We ran hybrid DFT (HSE06) on Ba3CaFe2O9 (P-3m1) (remark: not the ground state; doubtful) and found that its hole mass (harmonic mean over directions) is 1.433 m_e.